With r2SCAN, we obtain for orthorhombic BaIr2Ga5 in No. 71 (lattice fixed to that of BaNi2Ga5) an avg. NN distance rNN of 2.524 Å and a mean bond length between the Ir site and its 7 nearest neighbours of 2.506 Å. With r2SCAN+rVV10, we obtain for trigonal TiPtS2Se2 in No. 164 (lattice fixed to that of TiSnS2Se2) a bulk modulus B of 21 GPa. With r2SCAN, we obtain for Cr4Al3 in I4/mmm (+0.8% biaxial strain in the (001) plane) (remark: doubtful) a net spin moment of 0.2 μB per atom. Calculations on rhombohedral NbMoS4 in No. 160 (under 3 GPa) with rev-vdW-DF2 yield a volume per atom of 17 Å^3/atom. With MACE-MPA-0 (machine-learned potential), we obtain for CuIn2SbSe2 in I-4m2 (on the lattice of CuIn2AsSe2) a Voigt–Reuss–Hill shear modulus of 15.98 GPa, an isotropic Young's modulus in the Voigt–Reuss–Hill (VRH) scheme of 44.29 GPa, a stiffness matrix element C11 of 91.63 GPa, a stiffness matrix element C12 of 45.09 GPa, a stiffness matrix element C13 of 58.73 GPa and a stiffness matrix element C33 of 74.93 GPa. Calculations on triclinic Fe2Si8As3P5 in No. 1 (P1-ordered, unlike-pair fraction 42%) with r2SCAN yield an energy per atom referenced to the P1-ordered phase with 58% unlike pairs of 0.050 meV atom⁻¹. Calculations on triclinic C13H6S12 in No. 2 with HSE12 yield a calculated energy gap of 2.3 eV. Calculations on triclinic ordered Ta1.5Nb0.5O5 in No. 1 (uniaxial [100] strain of -3%) with GW (G0W0@PBEsol) yield a calculated lowest direct bandgap of 4.503 eV. With r2SCAN, we obtain for tetragonal Y6In3O2 in No. 139 an electronic density of states near the Fermi level (within about 0.4 eV) of 0.474 states/eV per atom. With TM, we obtain for rhombohedral Li4CuBr5 in No. 160 (remark: doubtful: it includes the strain energy of another functional's geometry) a heat of formation of -1.4 eV per atom. Calculations on MnNiCu5 in Cm with HSE06 (remark: not the ground state) yield a net spin moment of 0.6 μB per atom. Calculations on FePdSe4 in P-1 with HISS yield a calculated energy gap of 0.0 eV. With r2SCAN, we obtain for monoclinic CoNiCu4Al4 in No. 8 (uniaxial [001] strain of -0.5%) a longest Co–X distance (X = first-shell neighbor) of 2.710 Å and a mean strain normal to the load axis of 0.144 %. With r2SCAN, we obtain for monoclinic Mg3Al2P4 in No. 15 (under 3 GPa) an onset of the high-absorption region (α ≥ 10/μm) of 3.118 eV, a reflectance at 589 nm of 28.25 %, a refractive index at 589 nm of 3.269, an extinction coefficient at 589 nm of 0.003, a refractive index at 193 nm of 1.713 and an extinction coefficient at 193 nm of 2.922. With PBEsol, we obtain for In3BiTe4 in I4/mmm a calculated energy gap of 0.0 eV. Calculations on rhombohedral Ca2AlBiO6 in No. 146 with HSE06 yield a calculated lowest direct bandgap of 3.087 eV and a median photon energy hν for optical transitions of 8.836 eV.